Computed values

LDA predicts that a nanosheet of orthorhombic CeLaTe6 (Amm2) (2 layers thick) has a largest local spin magnetic moment μ_spin of 0.523 μB.
PET-OMat-S (machine-learned potential) predicts that orthorhombic CdMnTe2 (Pmn2_1) (remark: not the ground state) has a lowest optical-branch frequency at the BZ center (negative for an imaginary mode) of 30.14 1/cm.
PBE gives the (100) face of gamma-TiCu (thickness t = 6.2 Å) a density of states within about 0.2 eV of the Fermi energy of 1.107 states/eV per atom.
PBE+D3(BJ) gives orthorhombic LiCuHf2Se5 (Cmcm) a volume of 21 Å³ per atom.
PBEsol predicts that a neutral vacancy on the titanium sublattice (next to 3 C and 3 N) in trigonal Ti2CN (P-3m1) (cell size N_atoms = 48) has a density of states within about 0.4 eV of the Fermi energy of 0.296 states/eV per atom.
PBEsol predicts that As substituting for S (next to 2 Mo and 1 Nb) in a sheet of NbMoS4 (4.17% As) has a distance between the outermost atomic planes of 3.409 Å, a doped-site bond distance d_avg, averaged over the 3 nearest neighbours of 2.623 Å and a change in the in-plane area per atom of -0.325 %.
PET-OMAD-S (machine-learned potential) gives monoclinic Al4PSbAs2 (Pm) an enthalpy of formation of -0.4 eV/atom.
PBE predicts that monoclinic Li2ScBiS4 (C2/m) has a lowest optical-branch frequency at the BZ center (negative for an imaginary mode) of 73.35 1/cm.
LDA predicts that the (10-10) face of hexagonal molybdenum diboride (P6_3/mmc) (thickness t = 7.6 Å) has a density of states within about 0.2 eV of the Fermi energy of 0.339 states/eV per atom.
PBEsol predicts that a neutral vacancy on the nitrogen sublattice (site 3 of 4) in trigonal In3AlN4 (P3m1) (cell size N_atoms = 32) (remark: doubtful) has a total spin moment m_s of the cell of 0.499 μB and a largest local spin magnetic moment μ_spin of 0.020 μB.
PBEsol gives a nanosheet of antimony nitride a calculated energy band gap of 1.7 eV.
r²SCAN gives the (100) face of orthorhombic SrZrAg2Ga2 (Imm2) (thickness t = 4.3 Å) a work function φ of 3.3 eV.